Calculated properties

formula; symmetry; case; functional; remark; result
ScSn₂(1 0 1) surface; I4₁/amd, #141; outermost layer Sc, subsurface Sn, Sn, Sc and Sn; r²SCAN; -; outer atoms move out from slab middle (Sc) -0.38 Å
hexagonal La₂O₃; P3̄m1, #164; defect pair of a lanthanum monovacancy and fluorine substituting for oxygen; HSE; F_O–v_La can rearrange into a lower defect; "transition level above valence band (-2/-3) 5.23 eV; transition level below conduction band (-2/-3) 0.08 eV; transition level above valence band (-3/-4) 5.25 eV; transition level below conduction band (-3/-4) 0.06 eV"
Ti₂WO₆(101̄1) surface; P3̄1m, #162; outermost layer O, subsurface O and Ti; r²SCAN; -; outer atoms move out from slab middle (O) -0.06 Å
Ti₄NiPd(0 0 1) surface; P4/mmm, #123; outermost layer half a layer of Pd, subsurface Ti; r²SCAN; -; outer atoms move out from slab middle (Pd) -0.20 Å
BaThBr₆; Pmma, #51; interstitial barium; DD-RSH-CAM; further charges may be stable; "transition level above valence band (+2/+1) 4.44 eV; transition level below conduction band (+2/+1) 0.63 eV"
CdGa4As4S; R3m; Fe on Ga's site, site 3a at 0 0 0.6, in the growth that favours it most; r2SCAN with HSE06 band edges; -; formation energy with Fermi level in mid gap 0.64 eV
Fe₂TiO₅(1 0 0) surface; C2/c, #15; outermost layer O, subsurface Fe, O and TiO; r2SCAN+U; -; surface energy 1.32 J/m²
X2-Lu₂SiO₅; C2/c, #15; phosphorus substituting for silicon; r2SCAN with HSE06 band edges; further charges may be stable; "transition level above valence band (+1/-1) 5.25 eV; transition level below conduction band (+1/-1) 1.00 eV"